CuTaTi₂ [I4/mmm] was studied in GGA-PBEsol, where its ρ equals 9.067 g/cm^3, its mean distance to the closest neighbouring atom equals 2.745 Å, its lattice parameter a equals 4.026 Å, its c-axis lattice parameter equals 15.38 Å and its Cu-site bond length averaged over the 8 nearest neighbours equals 2.718 Å.